Calculated properties

crystal & system & method & remark & ⁷¹Ga quadrupole coupling constant (C_Q) [MHz] \\
\hline
amorphous InGaZnO4 (cooled at 270 K/ps) & Ga atom (bonded to 4 O at 1.80 to 1.89 Å) (the lower in coupling of 2 such), defect-free, quenched sample 2 & LAK on r²SCAN geometries & such values missed their lab check; a learned potential made the glass & 15.9 \\